crystal, case, theory, remark, result
"cleavage of oxygen from surface-bound HCHO, with CH2 and O both staying adsorbed, on Al3Ta(110) terminated by aluminum", -, RPBE//rev-vdW-DF2, not checked against measurements, reaction energy with each species adsorbed separately -1.46 eV
"(0001) surface of fluorinated α-Al2O3, 15.3 F atoms/nm²", "ligand transfer F* + SiCl4 → Cl* + SiFCl3, which hands Cl to a top Al atom (originally bonded to 3 O and 3 F), 1.37 nm² supercell", rev-vdW-DF2//r2SCAN+rVV10, not checked against measurements; a surface atom is also pulled from its site; the product has a lower form, ΔE (separated reactants → separated products) 2.02 eV; product desorption energy 0.35 eV
formation of NH2* and OH* from NH3* and O* on the Si-terminated (011) facet of MnP-type RhSi (b < a < c setting), -, optB88-vdW//rev-vdW-DF2, not checked against measurements, reaction energy with each species adsorbed separately -1.13 eV
reaction Ta((CH3)3CN)(NH)* → Ta((CH3)3CNH)N* on N-terminated ε-TaN(10-11), -, RPBE//rev-vdW-DF2, this method puts whole depositions too far uphill, reaction energy with each species adsorbed separately 0.20 eV